DFT results

reaction HfH(NH2)CpCl* → Hf(NH2)CpCl* + H* on Hf/N-terminated HfN(100)
functional: harmonic transition-state theory on RPBE//rev-vdW-DF2
log10 of the forward rate constant in s⁻¹ (200 °C): 3.9
log10 of the forward rate constant in s⁻¹ (300 °C): 5.6
log10 of the forward rate constant in s⁻¹ (400 °C): 6.8
log10 of the backward rate constant in s⁻¹ (300 °C, per site at unit coverages): 9.7

Si3H8(a) → SiH3SiHSiH3(a) + H(a) on Si-terminated t-MoSi2(112) predosed to a coverage of 5.6 I atoms/nm², surface cell area 1.24 nm²
functional: harmonic transition-state theory on RPBE//rev-vdW-DF2
remark: the surface itself rearranges; the barrier may be far too high, as the path may not begin at the reactant's lowest pose; the layer rearranges into a higher form than its reference, and a lower one may exist; the search may have missed a lower arrangement of the layer; the reactant is unbound in this method, so this means little
log10 of the forward rate constant in s⁻¹ (200 °C): -10.9
log10 of the forward rate constant in s⁻¹ (300 °C): -6.9
log10 of the forward rate constant in s⁻¹ (400 °C): -4.1